{"formula": "Co transport along the Σ11 (113)/[1-10] symmetric tilt grain boundary in face-centred cubic Ir", "xc": "r2SCAN", "remark": "this method missed its lab check", "energy of the substitutional Co above the most stable state of Co there [eV]": 0.00, "energy of the pair of substitutional Co and a vacancy on Ir sites above the most stable state of Co there [eV]": 1.44}